DFT results

Calculations on MoS8TaW2 (Pmm2) with PBEsol (remark: doubtful: it includes the strain energy of another functional's geometry) yield an E_f of -1.03 eV atom⁻¹.

Calculations on CFe4GeTi2 (R-3m) with PBE (remark: doubtful: it includes the strain energy of another functional's geometry) yield an E_f of 0.12 eV atom⁻¹.